According to PBEsol ΔSCF on r2SCAN+rVV10 geometries, a surface Co atom (bonded to 9 Co, and to O of the adsorbate; 0.1 Å above the adsorbate-free surface's top heavy atom; one of 4 alike) beside reacted H2O2 (split into 2 × OH (on Co)) on clean Co(0001) (surface concentration Γ = 1.19 nm⁻²) (remark: other products may be lower; about the mean of a spin-split line) has a Co 2p3/2 relative binding energy (substrate line set to zero) of -0.16 eV.
At the PBEsol ΔSCF on r2SCAN+rVV10 geometries level, a surface Co atom (bonded to 7 Si, and to Cl of the adsorbate; 0.5 Å below the adsorbate-free surface's top heavy atom) beside reacted BCl3 (split into BCl2 (on Co and Si) and Cl (on Co and Si)) on clean CoSi2(111) surface with Si–Co–Si trilayer termination (surface concentration Γ = 0.91 nm⁻²) (remark: its lab check passed, but had no case like this; other products may be lower) shows a Co 2p3/2 relative binding energy (substrate line set to zero) of -0.29 eV.